DFT results

When Pnma CaTiO3(100) on Pm-3m SrTiO3(110), fit 3 is calculated with r2SCAN+rVV10, the interface separation energy is 2.75 J/m2, the minimum interfacial distance is 1.95 Å and the interface dipole Δ is -0.0195 eV.